Simulation summary

[r²SCAN] Gd₂Pd₂Pt₅ in C2: reaction energy for loss of gadolinium as a solid = 3.44 eV atom⁻¹
[r²SCAN] GdPd2Au in P4/mmm: reaction energy for loss of gadolinium as a solid = 2.83 eV atom⁻¹
[r²SCAN] GdPdPt₂ in P4/mmm: reaction energy for loss of gadolinium as a solid = 3.43 eV atom⁻¹